Calculated properties

ordered AlSb0.5As0.5 in P-4m2, #115 / PBE / calculated widest DOS gap near the Fermi level EF: 0.674 eV / calculated energy of the lowest unoccupied state relative to the highest occupied state: 0.674 eV
BiScSe2Te in R3m, #160, 2D sheet, 2 layers / optB88-vdW / cleavage energy: 0.5 J m-2